First-principles data

* PbTiO3 (P4mm), +2.25% biaxial strain in the (001) plane: PBEsol strain perpendicular to the (001) plane -4.387 %